Calculated properties

formula & symmetry & functional & result \\
\hline
Pd$_{3}$TeS$_{3}$Se$_{2}$ & P3m1 & HSEsol & calculated VBM–CBM gap 0.00 eV \\
Ti3Pt & P63/mmc & r²SCAN & theoretical density 8.705 g/cm³; average nearest-neighbour interatomic distance 2.710 angstrom; a 5.571 angstrom; length of lattice vector c 4.808 angstrom; ⟨d$_{NN}$⟩ (Pt site, 12-fold coordination) 2.823 angstrom \\